DFT results

Within B3LYP-D4/C-PCM, the fourth transition state in the aqueous cleavage of the Ge-N bond of GeF3-NHGe(OH)3 (a cluster model of the oxidised surface of a nitride of Ge) by OH⁻ (3 further explicit waters, etchant at 1 mol/L, associative path; at this point: 2 H transfers) is found to have a Ge-N distance (bond to the leaving group) of 1.983 Å and a magnitude of the imaginary frequency of 1094 cm-1.
Within B3LYP-D4/C-PCM, the third intermediate in the aqueous cleavage of the Ge-N bond of GeF3-NH2 (a cluster model of the oxidised surface of a nitride of Ge) by HF (3 further explicit waters, etchant at 1 mol/L, associative path; at this point: adduct) is found to have a Ge-N distance (bond to the leaving group) of 2.007 Å, a Ge-O distance (new bond) of 1.981 Å and an angle between the new bond and the bond to the leaving group of 88 degrees.